- the reaction Mo(acac)3(g) + 3/4 (CH3)2NNH2(g) → Mo(s) + 3/4 CH3NCH2(g) + 45/8 C2H4(g) + 3 CO2(g) + 3/4 HCN(g), acac: acetylacetonate: optB88-vdW//rev-vdW-DF2 (remark: this method missed its lab check, putting depositions too far uphill) electronic reaction energy ΔEr 5.87 eV, free energy change of the reaction at 200 °C, 1 bar of each gas -1.00 eV, free energy change of the reaction at 300 °C, 1 bar of each gas -2.30 eV, free energy change of the reaction at 400 °C, 1 bar of each gas -3.58 eV
- deposition of solid Ru from Ru(CO)4 vapor with release of 4 CO(g): RPBE//rev-vdW-DF2 (remark: this method missed its lab check, putting depositions too far uphill) electronic reaction energy ΔEr 2.02 eV, free energy change of the reaction at 200 °C, 1 bar of each gas -0.09 eV, free energy change of the reaction at 300 °C, 1 bar of each gas -0.50 eV, free energy change of the reaction at 400 °C, 1 bar of each gas -0.89 eV
- the reaction Ir(acac)3(g) + 69/4 O2(g) → Ir(s) + 15 CO2(g) + 21/2 H2O(g), acac: acetylacetonate: RPBE//rev-vdW-DF2 (remark: this method missed its lab check, putting depositions too far uphill) electronic reaction energy ΔEr -71.38 eV, free energy change of the reaction at 200 °C, 1 bar of each gas -75.85 eV, free energy change of the reaction at 300 °C, 1 bar of each gas -76.82 eV, free energy change of the reaction at 400 °C, 1 bar of each gas -77.80 eV
- the reaction Rh(C2H4)2(acac)(g) + 3/2 N2H4(g) → Rh(s) + 2 C2H4(g) + 3 HCN(g) + 2 CO(g) + 5 H2(g), acac: acetylacetonate: rev-vdW-DF2 (remark: this method missed its lab check, putting depositions too far uphill) electronic reaction energy ΔEr 6.91 eV, free energy change of the reaction at 200 °C, 1 bar of each gas -1.10 eV, free energy change of the reaction at 300 °C, 1 bar of each gas -2.45 eV, free energy change of the reaction at 400 °C, 1 bar of each gas -3.81 eV